Compound; Symmetry; Method; Remark; Excess enthalpy over a mechanical mixture of Cm Si3Ge2Sn and Cm Si3C2Sn [meV/atom]
Si6Ge3CSn2; Cm; DFT (PBE); doubtful: the cell and its end members may not have kept one structure; 56.91